Computed values

K₂PdTe₂(1 0 0) slab (space group Immm, #71), d_slab = 12.0 Å by PBEsol → WF 3.42 eV